Relaxed structures from a DFT study of the etch step (*O)3Si(OH) + H2O(g) + H2O(g) → (*O)2Si(OH)2 + *OH + H2O(g) (H2O breaking the Si-O back bond, with a second H2O as the proton's relay) on amorphous SiO2 with 1.4 free OH per nm²

They can include metastable forms, forms that only their symmetry keeps from distorting, and reference structures, such as a clean host or a free molecule. Many lattices were held, and may come from another functional. Learned potentials proposed many of the starting structures, and made any amorphous part.

A slab (12 H, 60 O and 29 Si atoms), relaxed in r2SCAN+rVV10 with the first 34 atoms held:
101
Lattice="12.0481 0 0 -0.1842 12.0409 0 0 0 25" pbc="T T F"
H 6.495 8.504 6
H 1.397 2.37 6.221
H 5.891 4.253 6.189
H 11.44 11.547 6.235
O 0.269 11.591 6.618
O 0.771 2.226 6.933
O 8.161 3.645 7.092
H 10.633 4.226 7.212
Si 6.606 3.958 7.436
Si 6.571 8.685 7.449
Si 0.771 0.764 7.654
O 7.192 10.182 7.744
H 2.94 4.14 7.884
Si 9.444 3.98 8.027
O 5.941 2.668 8.148
O 7.549 7.546 8.092
O 5.076 8.57 8.086
O 2.237 0.405 8.21
O 6.488 5.182 8.481
O 9.145 0.083 8.704
O 11.695 0.874 8.784
O 9.067 5.368 8.81
O 3.884 10.753 8.875
O 9.703 2.679 8.951
Si 7.654 6.183 8.968
Si 7.948 10.878 9.001
Si 3.326 0.06 9.347
Si 10.2 1.178 9.301
Si 4.285 9.267 9.312
O 8.806 9.659 9.647
O 2.968 8.441 9.835
O 6.863 11.426 10.101
O 5.329 9.28 10.562
O 2.308 11.819 10.685
Si 2.955 4.301 9.363
O 4.475 1.15 9.647
Si 5.325 2.514 9.627
O 2.986 5.89 9.582
O 4.326 3.715 9.998
O 1.727 3.627 10.204
O 7.337 6.426 10.53
O 6.58 2.632 10.635
Si 2.843 7.065 10.655
O 10.455 1.083 10.875
Si 9.119 9.512 11.294
O 1.422 6.9 11.413
O 9.139 3.254 11.529
Si 7.714 2.51 11.748
O 4.102 7.128 11.689
Si 7.069 11.617 11.681
Si 1.343 3.337 11.767
O 8.987 7.969 11.783
O 10.536 10.094 11.828
O 8.116 0.934 11.871
Si 10.434 2.318 11.917
O 11.781 3.186 11.87
Si 5.047 8.435 11.95
Si 7.692 7.004 11.989
O 7.959 10.336 12.088
Si 2.008 0.294 12.159
O 2.042 1.937 12.229
O 0.306 11.867 12.512
O 6.446 7.892 12.551
O 5.777 11.921 12.618
O 1.764 4.64 12.684
Si 1.141 6.168 12.842
O 4.334 9.437 12.96
O 7.912 5.819 13.069
Si 11.324 10.75 13.113
O 7.167 2.958 13.172
O 11.614 5.962 13.225
O 2.851 11.7 13.238
O 10.187 1.655 13.353
O 1.742 7.221 13.947
O 0.174 9.645 13.862
Si 3.591 10.451 13.976
Si 9.281 0.573 14.218
O 10.209 11.394 14.172
Si 6.218 0.065 14.254
O 7.658 11.74 14.314
Si 7.404 2.633 14.743
Si 8.025 5.617 14.691
Si 1.055 8.545 14.724
Si 11.151 6.22 14.776
O 2.512 9.564 14.778
H 6.759 7.429 14.926
O 4.844 11.149 14.851
O 6.154 1.556 14.968
O 9.597 5.858 15.019
O 8.734 1.795 15.232
O 11.644 7.677 15.211
O 7.549 4.158 15.302
O 7.102 6.704 15.457
H 11.69 4.252 15.762
O -0.069 5.17 15.772
O 1.343 8.557 16.496
H 2.228 8.883 16.704
H 0.99 7.779 17.108
H 0.347 5.976 17.213
O 0.545 6.657 17.907
H 11.735 6.871 18.292

A slab (8 H, 58 O and 29 Si atoms), relaxed in r2SCAN+rVV10 with the first 34 atoms held:
95
Lattice="12.0481 0 0 -0.1842 12.0409 0 0 0 25" pbc="T T F"
H 6.495 8.504 6
H 1.397 2.37 6.221
H 5.891 4.253 6.189
H 11.44 11.547 6.235
O 0.269 11.591 6.618
O 0.771 2.226 6.933
O 8.161 3.645 7.092
H 10.633 4.226 7.212
Si 6.606 3.958 7.436
Si 6.571 8.685 7.449
Si 0.771 0.764 7.654
O 7.192 10.182 7.744
H 2.94 4.14 7.884
Si 9.444 3.98 8.027
O 5.941 2.668 8.148
O 7.549 7.546 8.092
O 5.076 8.57 8.086
O 2.237 0.405 8.21
O 6.488 5.182 8.481
O 9.145 0.083 8.704
O 11.695 0.874 8.784
O 9.067 5.368 8.81
O 3.884 10.753 8.875
O 9.703 2.679 8.951
Si 7.654 6.183 8.968
Si 7.948 10.878 9.001
Si 3.326 0.06 9.347
Si 10.2 1.178 9.301
Si 4.285 9.267 9.312
O 8.806 9.659 9.647
O 2.968 8.441 9.835
O 6.863 11.426 10.101
O 5.329 9.28 10.562
O 2.308 11.819 10.685
Si 2.982 4.294 9.355
O 3.071 5.887 9.521
Si 5.341 2.504 9.634
O 4.485 1.141 9.652
O 4.339 3.699 10.008
O 1.749 3.637 10.202
O 6.598 2.634 10.643
O 7.389 6.405 10.552
Si 2.863 7.04 10.605
O 10.458 1.072 10.871
O 1.407 6.796 11.276
Si 9.111 9.527 11.277
O 9.17 3.244 11.542
O 4.099 7.12 11.666
O 10.528 10.166 11.722
Si 7.068 11.622 11.683
Si 7.734 2.517 11.76
Si 1.373 3.321 11.762
O 9.016 7.996 11.785
O 8.116 0.936 11.877
Si 10.459 2.297 11.921
O 11.812 3.158 11.873
Si 7.738 7.009 12.011
Si 5.05 8.42 11.956
O 7.954 10.337 12.087
Si 2.029 0.293 12.163
O 2.096 1.933 12.23
O 6.457 7.876 12.526
O 0.311 11.915 12.496
O 5.786 11.921 12.641
O 1.786 4.625 12.676
Si 1.207 6.164 12.763
O 4.314 9.385 13.015
Si 11.335 10.761 13.008
O 8.067 5.894 13.139
O 7.209 2.986 13.187
O 10.221 1.599 13.34
O 11.74 6.108 13.347
O 2.824 11.637 13.256
O 0.217 9.557 13.566
O 1.942 7.306 13.686
Si 3.605 10.433 14.025
O 10.246 11.328 14.134
Si 9.322 0.524 14.218
Si 6.253 0.08 14.276
O 7.687 11.71 14.321
Si 1.196 8.575 14.419
Si 7.523 2.653 14.749
Si 8.249 5.691 14.761
Si 11.405 6.343 14.947
O 2.465 9.557 14.87
O 4.851 11.169 14.865
O 6.245 1.579 14.979
O 9.794 6.137 15.103
O 8.81 1.749 15.236
O 7.833 4.174 15.28
H 7.285 7.586 15.45
O 0.083 7.777 15.365
O 7.233 6.638 15.589
O 0.104 5.247 15.88
H 11.733 4.389 15.981
